Q: What does r2SCAN+U give for Cl₈Li₂NpPb (P-1, triclinic)?
A: The ⟨V_Bader⟩(Li) is 3.8 Å^3, the ⟨V_Bader⟩(Pb) is 25.0 Å^3, the ⟨V_Bader⟩(Np) is 18.5 Å^3 and the ⟨V_Bader⟩(Cl) is 35.6 Å^3.